DFT results

| Crystal | Space group | Case | Method | Remark | Result |
|---|---|---|---|---|---|
| Co2Pd2Ni | R3m, #160 | (11-20)-oriented surface, 5.2 Å thick film | HSE | doubtful: the run may have ended in a false, metastable or unconverged electronic or spin state | E_vac − EF 4.5 eV |
| HfZr2O | Pnna | neutral Hf vacancy, 32-atom cell, from the pure elements | HSE | doubtful: it includes the strain energy of another functional's geometry | E_form 3.1 eV |
| TiTa2NbC3 | R3m, #160 | - | TPSS | - | density of electronic states g(E) within roughly 0.4 eV on either side of the Fermi level 0.477 states/eV per atom |
| MgPtAl5 | P4/mmm | neutral Mg-on-Pt antisite, 28-atom cell | LAK | - | density of electronic states g(E) within roughly 0.4 eV on either side of the Fermi level 0.313 states/eV per atom |
| ScRh3C | Pm-3m | neutral Rh-on-Sc antisite, 35-atom cell, from the pure elements | HSE | doubtful: it includes the strain energy of another functional's geometry | E_form 4.7 eV |
| CoPd7 | C2/m | Fe substituting for Co, 1 in 4 | r²SCAN | - | a 5.496 Å; lattice parameter b 5.493 Å; c 8.219 Å; ⟨d⟩ from the doped site to its 12 NNs 2.714 Å; ΔV_atom/V_atom 0.074 % |
| Nb2IrRh | P4/mmm, #123 | - | r²SCAN+D3(BJ)+SOC | - | density of electronic states g(E) within roughly 0.4 eV on either side of the Fermi level 0.802 states/eV per atom |
| ordered Sn0.375Si0.125Ge0.5 | Amm2, #38 | neutral silicon-on-germanium antisite defect (site 2 of 3), pure-element reservoirs, 32-atom supercell | GGA-PBEsol | - | E_form 0.1 eV |
| NpRu2Si2 | I4/mmm, #139 | (1 0 0)-oriented surface, 6.2 Å thick film | LDA | - | density of electronic states g(E) within roughly 0.2 eV on either side of the Fermi level 2.349 states/eV per atom; spin polarisation in the vicinity of the Fermi level 77.36 % |
| Ba2Au3SnSb4 | C222, #21 | strontium dopant on a barium site, substitution level 1/6 | SOGGA11 | - | density of electronic states g(E) within roughly 0.4 eV on either side of the Fermi level 0.318 states/eV per atom |
| Ni4Cu | I4/m, #87 | (1 1 0)-oriented surface, 11.7 Å thick film | BEEF-vdW | doubtful: it includes the strain energy of another functional's geometry | surface energy γ 2.3 J/m² |
| Hf4Zr2TiN7 | R3m, #160 | oxygen dopant on a nitrogen site (site 4 of 7), 4.76% O doping | GGA-PBEsol | - | density of electronic states g(E) within roughly 0.4 eV on either side of the Fermi level 0.332 states/eV per atom |
| In3Al2As4Sb | Imm2 | (100) surface, 8.5 Å film | GGA-PBEsol | - | electron affinity 4.0 eV |
| PbSiGe3O9 | P-6c2, #188 | - | GGA-PBEsol | doubtful | harmonic average of the effective mass of holes over crystal directions 3.290 m0 |
| Mg2Hf2Zr | I4/mmm | neutral Mg vacancy, 25-atom cell | HSE | - | density of electronic states g(E) within roughly 0.4 eV on either side of the Fermi level 0.611 states/eV per atom |
| Ag2Cu7 | I4/mmm, #139 | (1 0 1)-oriented surface, 10.9 Å thick film | vdW-DF3-opt1 | - | density of electronic states g(E) within roughly 0.2 eV on either side of the Fermi level 0.299 states/eV per atom |
| ordered Hf0.5Ti0.5Si | C2, #5 | - | GGA-PBEsol | - | atomic volume 16 Å³/atom |
| NpI3 (neptunium(III) iodide) | Cmcm, #63 | - | HSE06+D3(BJ) | - | maximum local spin moment 3.880 Bohr magnetons |
| CaAuAs | P31m, #157 | silicon dopant on an arsenic site (next to 3 Au and 6 Ca), substitution level 1/9 | HSE | doubtful: it includes the strain energy of another functional's geometry | energy of substitution 1.2 eV |
| L21 NbCo2Al | - | neutral niobium-on-cobalt antisite defect, 32 atoms/cell | HSE03 | doubtful | spin polarisation in the vicinity of the Fermi level 26.45 % |
| TiPt2Se3Te3 | P3m1, #156 | neutral platinum vacancy (next to 3 Se and 3 Te), 36 atoms/cell | r²SCAN+D3(BJ)-ATM | doubtful | density of electronic states g(E) within roughly 0.4 eV on either side of the Fermi level 0.436 states/eV per atom; maximum local spin moment 0.473 Bohr magnetons |
| Cs2SrSn2Se4 | C2/m, #12 | (0 1 0)-oriented surface, 4.2 Å thick film | PET-MAD-S 1.6 (machine-learned potential) | doubtful: the cells may differ in a second way, such as a distortion that only some of them made, so their differences needn't come from the stated change | surface energy γ 0.3 J/m² |
| Sr2MnTeO6 | I4/m, #87 | - | r²SCAN | not the ground state | maximum local spin moment 4.309 Bohr magnetons |
| Ge2SeTe | Pmc21 | sheet, 3 layers | HSE | doubtful: the cells may differ in a second way, such as a distortion that only some of them made, so their differences needn't come from the stated change | calculated band gap Eg 0.6 eV |
| NaCaP | F-43m | - | sX-LDA | - | calculated band gap Eg 2.2 eV |
| Ba2BO3Br | P-3m1, #164 | germanium dopant on a boron site, substitution level 1/6 | TM | - | total magnetic moment per cell 1 Bohr magnetons; maximum local spin moment 0.284 Bohr magnetons |
| MgZnO2 | Pmc21 | - | GGA-PBEsol | - | atomic volume 12 Å³/atom |
| L11 PtCu | - | lead dopant on a platinum site, substitution level 1/16 | r²SCAN | - | energy of substitution 1.5 eV |
| AgCuAl2Se4 | Amm2 | - | HSE | - | average electron effective mass 0.17 m0 |
| Bi3InSe6 | Cmc21 | (110) surface, 8.9 Å film | HSE12s | - | electron affinity 4.2 eV |
| ScZr3Sn2 | P-4m2 | Sb substituting for Sn, 1 in 8 | LDA | doubtful: it includes the strain energy of another functional's geometry | energy of substitution -0.6 eV |
| SnPt2Se6 | P-31m, #162 | two-dimensional crystal, 1-layer slab | r²SCAN | doubtful: it includes the strain energy of another functional's geometry | enthalpy of formation -0.5 eV per atom |